AgCu8 in I4/mmm by r2SCAN+rVV10 => formation energy 0.05 eV/atom
Pd2TiSc in P4/mmm by PET-OMat-S (machine-learned potential) => formation energy -0.67 eV/atom
AuNa2KS2 in Pnnm by PBEsol => formation energy -0.88 eV/atom
Hg2Zn4Se4TeS in Cm by optB88-vdW => formation energy -0.48 eV/atom
InTlRb2O4 in P2/m by WC (remark: doubtful: it includes the strain energy of another functional's geometry) => formation energy -1.31 eV/atom
ZnZr2Ti in P4/mmm by WC => formation energy -0.12 eV/atom
HfTiFe10 in C2/m by AM05 (remark: doubtful: it includes the strain energy of another functional's geometry) => formation energy -0.06 eV/atom
Co2CaBP in I4mm by r2SCAN => formation energy -0.61 eV/atom
Ti6CuRu2Zn3 in Cmmm by HSE06 => formation energy -0.39 eV/atom
ordered LaGe0.5Si0.5 in Pmc21 by r2SCAN => formation energy -0.86 eV/atom
CsKIn2Pb2 in P4mm by PBEsol => formation energy -0.21 eV/atom
TiNi (nitinol) in Pnma by r2SCAN+rVV10 => formation energy -0.41 eV/atom [expt.: TiNi (phase not stated): formation enthalpy -66.53 kJ/mol (298 K)]
ordered In0.75Ga0.25 in Pm-3m by r2SCAN+D3(BJ)-ATM => formation energy 0.08 eV/atom
AgSbSe in C2/m by SG4 => formation energy -0.02 eV/atom
AlB3Sb2As2 in Cm by r2SCAN => formation energy 0.22 eV/atom
TiHfSi in P-62m by r2SCAN+rVV10 => formation energy -0.82 eV/atom